Compound & Symmetry & System & Functional & Remark & Calculated band gap [eV] \\
\hline
Li2Na2O4Rh & C2/m & - & PBEsol+DMFT & - & 0.00 \\
S2Se4Ti2V & P3m1 & in the unit cell of TaTi2S2Se4 & r2SCAN+D3(BJ) & - & 0.00 \\
Au2CoSc3 & P4/mmm & - & PBEsol+SOC & - & 0.00 \\
LaOTe & Cmce & +0.5% (001) biaxial strain & mBEEF & - & 0.00 \\
ZnSiO3 & Amm2 & on the lattice of ZnGeO3 & evGW@r2SCAN & - & 6.34 \\
Sc4AsTeSe3 & P-1 & P-1 order with 39% unlike pairs & DFT (r2SCAN) & - & 0.00 \\
NbSTe & Cm & at 6 GPa & DFT (r2SCAN) & - & 0.00 \\
MnO6RuSr2 & P4/mbm & - & mBEEF & - & 0.00 \\
ordered ZnS0.5Se0.5 & Cm & under uniaxial strain of +1% in the [100] direction, other dimensions fixed & HSE06@PBE & - & 2.64 \\
Au6BiIn2 & C2/m & - & WC & doubtful: it relaxed to a cell whose proportions differ from the given one's by over 8% & 0.00 \\
Cd2HgSe2Te & P3m1 & - & DFT-LDA & - & 0.00 \\
Cs2KRbS6 & Cm & - & MS0 & - & 2.20 \\
C4N4NbTa6W & Fmm2 & under uniaxial strain of -1% in the [010] direction & hybrid DFT (HSE06) & - & 0.00 \\
MoMnAs & P4/nmm & - & EV93 & - & 0.00 \\
Pt2Si3 & P6_3/mmc & - & hybrid DFT (HSE06) & - & 0.00 \\
HInO3Se & P-1 & in the unit cell of InSeO3F & hybrid DFT (HSE06) & - & 3.74 \\